Task: estimate the r2SCAN meta-GGA result for BF$_6$Rh in I4/mcm, no. 140.
Answer: E$_{form}$ -2.17 eV atom⁻¹